When orthorhombic Cu5Co9 (space group Amm2, no. 38) (+1.2% biaxial strain in the (001) plane) is calculated with MEAM (force field), the strain energy Es is 2.445 meV per atom and the average in-plane stress (σxx + σyy)/2 (tensile > 0) is 2.759 GPa.
We ran PET-OMat-S (machine-learned potential) on tetragonal In2Ba3O6 (space group I4/mmm, no. 139) (-1.6% biaxial strain in the (001) plane) and found that its strain energy Es is 5.673 meV per atom and its average in-plane stress (σxx + σyy)/2 (tensile > 0) is -3.220 GPa.
We ran PET-OMat-S (machine-learned potential) on triclinic KPH (space group P1, no. 1) (+3% uniaxial strain along [100], other dimensions held) (remark: doubtful: this method may have relaxed the cell to another structure than the given one) and found that its strain energy Es is 1.554 meV per atom and its σ (uniaxial, tension positive) is 0.571 GPa.
When tetragonal InTe (space group I4/mcm, no. 140) (-1.6% biaxial strain in the (100) plane) is calculated with PET-OMat-S (machine-learned potential), the strain energy Es is 2.020 meV per atom and the average in-plane stress (σxx + σyy)/2 (tensile > 0) is -0.644 GPa.